Calculated properties

formula  symmetry  system  theory  result
VFeRu3  P-1, #2  -  r²SCAN  maximum sphere-projected spin moment 2.74 μ_B
NaHgI  I4/mmm, #139  -  r2SCAN+rVV10  density of states at the Fermi level with spin-orbit coupling 0.07 per eV per atom
HfTaNb3  Cmcm, #63  -  r²SCAN  position of the reflectivity dip 530 nm; reflectance at the local minimum of the reflection spectrum 43 %
Al2AmSe4  Cccm, #66  -  r2SCAN+rVV10  electron effective mass along [010] 0.45 mₑ; effective mass of electrons along the crystallographic a axis 0.45 mₑ; me* along c 1.5 mₑ
NbNiB3  Cmcm, #63  -  r²SCAN  electric field gradient Vzz at Nb 4.06 ×10²¹ V/m²; asymmetry parameter of the electric field gradient at Nb 0.78; abs(CQ) for Nb 31.4 MHz; highest zero-field quadrupole resonance frequency of the Nb nuclei 4.97 MHz; electric field gradient Vzz at Ni -4.19 ×10²¹ V/m²; asymmetry parameter of the electric field gradient at Ni 0.63
Te2O3F2  P-1  -  r2SCAN+rVV10  effective mass of holes at 31° to the ac-plane normal 0.95 mₑ; m* of holes at 7° from the c-axis 2.6 mₑ; mh at 35° to [100] 4.4 mₑ
Er(SeO3)Cl  Pnma, #62  -  r²SCAN  energy offset between the first and second valence bands 0.00 eV
LiSiBS4  I-4, #82  -  r2SCAN + SOC  magnitude of the valence-band spin splitting 0.00 meV; linear spin-splitting coefficient for holes 0.08 eV Å; magnitude of the conduction-band spin splitting 0.00 meV
VNi3Pt12  P4/mmm, #123  -  r²SCAN  orbital-resolved DOS at EF for V 3d (eV⁻¹ per V atom) 1.33; orbital-resolved DOS at EF for Ni 3d (eV⁻¹ per Ni atom) 1.58; orbital-resolved DOS at EF for Pt 5d (eV⁻¹ per Pt atom) 0.95
Fr2RuO2F4  C2/m, #12  99Ru Mössbauer spectrum  r²SCAN  isomeric shift of ruthenium referred to Ru metal 0.12 mm/s; Ru quadrupole interaction eQV_zz -0.97 mm/s; electric field gradient Vzz at Ru -12.5 ×10²¹ V/m²; asymmetry parameter of the electric field gradient at Ru 0.03
Cr2(SO4)3  R-3  -  r2SCAN+U  net magnetic moment μ 0.0 μ_B/atom
Ba2La2O5  Pnma, #62  -  r²SCAN  average net Bader charge per Ba atom 1.53 e; average net Bader charge per La atom 2.03 e; average net Bader charge per O atom -1.42 e